Crystal & Symmetry & Functional & Result \\
\hline
ordered MoS1.2Se0.8 & Cm, No. 8 & DSH & calculated minimum vertical band gap 1.997 eV \\
BiInS3 & P21/m & PET-OMAD-S (machine-learned potential) & mean atomic volume 24.6 Å³/atom \\